Calculated properties

cubic perovskite CsF<sub>3</sub>Mg
functional: DFT-HSE06
theoretical minimum direct energy gap: 9.09 eV

Cr<sub>3</sub>FeLi<sub>12</sub>O<sub>20</sub>Ti<sub>4</sub> (Pm)
functional: r2SCAN+U
theoretical minimum direct energy gap: 1.63 eV

ClF (P21/c)
functional: DFT-HSE06
theoretical minimum direct energy gap: 3.71 eV

O<sub>6</sub>ScY<sub>3</sub> (R3)
functional: DFT-HSE06
theoretical minimum direct energy gap: 6.26 eV